{"compound": "a 2-atom Co cluster on Ge(100)-(2×1), with one H on each dimer atom", "system": "lowest form found, including any reaction with the surface", "method": "r2SCAN+rVV10", "remark": "this method missed its lab check; it reacts with the surface, and a lower structure may well be missing; the reference is hcp Co, though this method puts fcc lower", "energy per atom relative to the bulk metal [eV]": 1.71}
{"compound": "the transition state of the gas-phase protolysis SiHCl2I + HI → SiHClI2 + HCl", "system": "singlet path", "method": "ωB97X-D3(BJ)", "r(H–Cl) for the bond being formed [Å]": 1.38, "Mayer's bond order for the nascent hydrogen-chlorine bond": 0.70}
{"compound": "In0.5Ga0.5P(001)-(2×2) surface covered by H", "system": "band of the bend of PH bonded to Ga, In and P (the higher in wavenumber of 2 such; one mode per cell) at the reacting site before the step Zn(CH3)2(g) + H* → ZnCH3* + CH4(g) (at a surface P atom; with one H on each dimer), 1.3 nm² cell", "method": "rev-vdW-DF2", "harmonic vibrational frequency [cm⁻¹]": 719}
{"compound": "β-Si3N4(0001) with 6.0 NH2 and 6.0 NH per nm²", "system": "etch step (*N)2(*NH)Ge(NH2) + HCl(g) → (*N)2(*NH)GeCl + NH3(g) (HCl replacing NH2; Ge in place of the reacting Si atom), 1.50 nm² cell", "method": "HSE06-D3(BJ)//r2SCAN+rVV10 with a CCSD(T) cluster correction", "remark": "r2SCAN+rVV10 missed its lab check on barriers; a higher saddle may lie on the way; the saddle covers only a later part of the step; the saddle covers only part of the step", "reverse activation energy relative to the adsorbed products [eV]": 1.38}
{"compound": "gaseous IrCp(CO)(thf)", "system": "name: carbonyl(cyclopentadienyl)(tetrahydrofuran)iridium", "method": "binary-encounter-Bethe (BEB) theory on Hartree-Fock orbitals with an ωB97M-V threshold", "remark": "not checked against measurements", "total electron-impact ionization cross section Q_ion(50 eV) [Å²]": 29.3, "total electron-impact ionization cross section Q_ion(70 eV) [Å²]": 31.3, "total electron-impact ionization cross section Q_ion(100 eV) [Å²]": 30.8, "total electron-impact ionization cross section Q_ion(200 eV) [Å²]": 24.9, "total electron-impact ionization cross section Q_ion(500 eV) [Å²]": 14.8, "total electron-impact ionization cross section Q_ion(1000 eV) [Å²]": 9.03}
{"compound": "intermediate of the gas-phase reaction Ru(C2H5)Cp(CO)2 + Si(OH)3(Si(OH)3) → Ru(Si(OH)3)(C2H5)(CO)2 + Si(OH)3(cyclo[CHCHCHCHCH])", "system": "singlet, whose only reacting bonds are the old Ru-C and the new Ru-Si; second reactant: a molecular model of an oxygen vacancy, which is an Si-Si bond; surface modeled: silica", "method": "ωB97X-D3(BJ)", "ruthenium–carbon distance for the bond that the reaction cleaves [Å]": 2.18, "ruthenium-carbon bond order from Mayer analysis for the bond that the reaction breaks": 0.89, "length of the Si-Si bond cleaved in the reaction [Å]": 3.11, "Mayer BO for the Si-Si bond that undergoes cleavage": 0.04, "Ru–Si distance (bond formed in the reaction) [Å]": 2.45, "Mayer bond order of the new Ru–Si bond made by the reaction": 0.68}
{"compound": "reaction of the silicon oxynitride model cluster Si(NH2)3-OSiH3 with aqueous H2F3⁻ to break the Si–O bond", "system": "3 further explicit waters, etchant at 1 mol/L, an alternative to the lowest path found, associative path", "method": "PBE0-D3(BJ)/SMD//B3LYP-D4", "remark": "this method missed its lab check", "overall free-energy barrier ΔG‡ (25 °C, largest climb from the reactants or any earlier minimum) [kJ/mol]": 82.9}
{"compound": "unsupported 6-cation-layer HfO2 (001) slab cleaved from the monoclinic P21/c phase", "system": "2×1 cell, bare, doped with 1 Nb for Hf and 1 N for O per 53 Å² cell, dopants in the second cation layer", "method": "r2SCAN+rVV10", "remark": "this method missed its lab check", "E_seg relative to the middle of the film (negative means favorable) [eV per Nb]": -0.097}
{"compound": "Cu substituting for Si at the coincidence interface of tetragonal MoSi2(110) with Ti(0001)", "system": "one solute atom per 0.71 nm², matched at 4:9 surface cells, rotated by 0.1°, Ti strained by 2.8% and 2.5%", "method": "RPBE", "remark": "the same calculation in r2SCAN missed its lab check; an idealized interface, with no sites tried inside the Ti; a lower structure may exist; a lower, rearranged form isn't counted; the conductor would break within itself first", "Rice-Wang strengthening energy per solute atom (positive = strengthening, negative = embrittling), solute remaining on the MoSi2 surface [eV]": -0.96}
{"compound": "MgO", "system": "gold-for-magnesium substitution, charge 0, spin 1/2, about D4h symmetry, nucleus: Mg with 6 O at 1.93 to 2.13 Å, 4.3 Å from the atom with the most spin, mean of 2 alike", "method": "DD-PBE0 on HSE06 geometries", "remark": "the isotropic part lacks core polarization", "isotropic part of the ²⁵Mg hyperfine tensor [MHz]": 0.59, "anisotropic ²⁵Mg hyperfine coupling constant b (A∥ = a + 2b) [MHz]": 0.00}
{"compound": "Ni", "space_group": "Fm-3m, no. 225", "system": "B step (close-packed, with a triangular microfacet) on the (111) surface, unreconstructed, one layer high, from the vicinal (221) surface with terraces 7.1 Å wide, for the Ni atom with 11 neighbours within 2.94 Å", "method": "GGA-PBEsol", "displacement Δz from the ideal bulk site along the outward normal of the vicinal surface [Å]": 0.03, "average relative bond-length change Δd/d_bulk [%]": -0.3, "centre of gravity of the occupied d states referenced to the Fermi energy [eV]": -2.02, "magnetic moment on the atom [μ_B]": 0.62}
{"compound": "silicon vacancy (V_Si) in the vicinity of the Si(111)-Si3N4 interface", "system": "0.7 Å into the Si from interface 1, at a site bonded to 1 N + 3 Si", "method": "r2SCAN meta-GGA", "remark": "one site in one model; one charge is only metastable; a nearby site is lower; a lower state of another sort isn't counted; the same calculation in HSE06 missed its lab check", "thermodynamic charge-state transition energy (-1/-2) from the top of the silicon valence band [eV]": 1.05}